{"compound": "sapphire (alumina)", "system": "pair made of Y substituting for Al and Cl substituting for O (Y_Al–Cl_O), charge 0, spin 1/2, about C1 symmetry, nucleus: Cl with 3 Al at 2.12 to 2.24 Å and 1 Y at 2.44 Å, part of the defect, 2.44 Å from the atom with the most spin", "method": "DD-PBE0 on HSE06 geometries", "remark": "this charge is never the stable one; the isotropic part lacks core polarization", "isotropic ³⁵Cl hyperfine coupling a [MHz]": 5.69, "axial ³⁵Cl hyperfine coupling b (A∥ = a + 2b) [MHz]": -1.13}